Simulation summary

Within DFT (r2SCAN), Co5Al (Amm2) (spins ferromagnetic) (remark: doubtful: it includes the strain energy of another functional's geometry) is found to have a formation enthalpy of -0.08 eV/atom.

Within DFT (LDA), AgAs₃Ge₂ (Imm2) (remark: doubtful: it includes the strain energy of another functional's geometry) is found to have a formation enthalpy of 0.07 eV/atom.

Within MACE-MPA-0 (machine-learned potential), O₁₅Pb₅Sb₃Ta (P3m1) is found to have a formation enthalpy of -1.65 eV/atom.

MgNi₈ (I4/mmm) was studied in MACE-MPA-0 (machine-learned potential), where its formation enthalpy equals -0.02 eV/atom.

InAl4BAs6 (P3m1) was studied in PET-MAD-S 1.6 (machine-learned potential), where its formation enthalpy equals -0.35 eV/atom.

Within SevenNet-l3i5 (machine-learned potential), LaNaO₆Zr₂ (P4/mmm) is found to have a formation enthalpy of -3.09 eV/atom.

Mn₃Ta₅ (P4/mmm) was studied in PET-OMat-S (machine-learned potential), where its formation enthalpy equals -0.21 eV/atom.

Within r²SCAN+rVV10, GeNi₂Zr (P6₃/mmc) (remark: doubtful: it includes the strain energy of another functional's geometry) is found to have a formation enthalpy of -0.65 eV/atom.

LuScC3N6 (Cm) was studied in PET-OMat-S (machine-learned potential), where its formation enthalpy equals -0.82 eV/atom.

Within PET-OMat-S (machine-learned potential), Co₄Ru₃Sn₂ (P3̄m1) (remark: not the ground state) is found to have a formation enthalpy of 0.23 eV/atom.

Sr3ZrTi2O9 (P-3m1) was studied in AM05 (remark: doubtful: it includes the strain energy of another functional's geometry), where its formation enthalpy equals -3.29 eV/atom.

Within SevenNet-0 (machine-learned potential), Co₈Cr (I4/mmm) is found to have a formation enthalpy of -0.02 eV/atom.

Bi₃PdSn₃ (I4mm) was studied in SCAN (remark: doubtful: it includes the strain energy of another functional's geometry), where its formation enthalpy equals 0.08 eV/atom.

Ba2C2Cl (C2/c) was studied in DFT (r2SCAN), where its formation enthalpy equals -1.04 eV/atom.

Within MS2, Ba₂SrTe₃ (P3̄m1) (remark: doubtful: it includes the strain energy of another functional's geometry) is found to have a formation enthalpy of -1.88 eV/atom.

FeSnU (P6̄2m) was studied in DFT (r2SCAN) (remark: doubtful), where its formation enthalpy equals -0.07 eV/atom.

Within DFT (PBEsol), Li2Ti3NbO8 (P4332) is found to have a formation enthalpy of -2.80 eV/atom.

Within DFT (r2SCAN), FeO₆RuSr (P3̄1c) is found to have a formation enthalpy of -1.68 eV/atom.

Within PET-MAD-S 1.6 (machine-learned potential), In₂Se₄Sn (R3̄m) (R-3m order with 20% unlike pairs) (remark: doubtful: it includes the strain energy of another functional's geometry) is found to have a formation enthalpy of -0.57 eV/atom.

Within WC, NV₃ (P6₃22) (remark: doubtful: it includes the strain energy of another functional's geometry) is found to have a formation enthalpy of -0.90 eV/atom.

Within MACE-MPA-0 (machine-learned potential), GePtSr₂ (R3m) is found to have a formation enthalpy of -0.71 eV/atom.

Ge₃HfRu₄ (Pmmm) was studied in AM05 (remark: doubtful: it includes the strain energy of another functional's geometry), where its formation enthalpy equals -0.41 eV/atom.

Br₆RbV (F4̄3m) was studied in hybrid DFT (HSE06), where its formation enthalpy equals -1.06 eV/atom.

Within SevenNet-l3i5 (machine-learned potential), Co₃Fe₃Pt₂ (Fmmm) is found to have a formation enthalpy of -0.16 eV/atom.

CoTa₇ (I4/mmm) was studied in hybrid DFT (HSE06) (remark: doubtful: it includes the strain energy of another functional's geometry), where its formation enthalpy equals -0.03 eV/atom.

ordered AlSb₀.₂₅As₀.₇₅ (Amm2) was studied in WC (remark: doubtful: it includes the strain energy of another functional's geometry), where its formation enthalpy equals -0.35 eV/atom.

MoRu₅Si₄ (P4/mmm) was studied in DFT (PBEsol), where its formation enthalpy equals -0.60 eV/atom.

Within DFT (r2SCAN), C₂SiTa (P4̄m2) is found to have a formation enthalpy of 0.11 eV/atom.

Al₃As₇Ga₄ (C2) (C2 order with 62% unlike pairs) was studied in SevenNet-0+D3(BJ) (machine-learned potential), where its formation enthalpy equals -0.37 eV/atom.

Within rev-vdW-DF2, B₂Ga₂N₃P (P3m1) is found to have a formation enthalpy of -0.46 eV/atom.

Within DFT (PBEsol), Ag₅Co₆Ta (Cmmm) is found to have a formation enthalpy of 0.37 eV/atom.

Within r²SCAN-L, Ni₂Te (Cmcm) (remark: doubtful: it includes the strain energy of another functional's geometry) is found to have a formation enthalpy of -0.08 eV/atom.